Formula & Symmetry & Theory & Result \\
\hline
Mg₂Ca₂Sr₂Sb₂AsP & Cm & HSE06 & ω_max(Γ) of the simulation cell 294.5 cm⁻¹; E_mix (ref. Sr₂Ca₂Mg₂AsP₃ and Sr₂Ca₂Mg₂Sb₃As, both Cm) 21.45 meV/atom \\
AgCuAlIn3 & I212121 & PET-OMat-S (machine-learned potential) & ω_max(Γ) of the simulation cell 200.8 cm⁻¹; E_mix (ref. AgCuIn₄ and AgCuAl₄, both P4/mmm) 44.01 meV/atom \\